- Y3Sc2Al5B20 (space group Cmmm): r2SCAN E_compound − E_competing phases 14 meV/atom, N(EF) 0.12 per eV per atom
- Cs2CaVCl6 (space group Fm-3m): PBE atomic volume 29.1 Å³/atom